tetragonal La3 Sr1 Zn2 (P4/mmm), (101)-oriented surface, 7.2 Å thin film
functional: PET-OMat-S (machine-learned potential)
surface energy: 0.59 J/m²

trigonal S1 Zr2 (P-3m1), (11-20)-oriented surface, 10.6 Å thin film
functional: r2SCAN meta-GGA
surface energy: 1.76 J/m²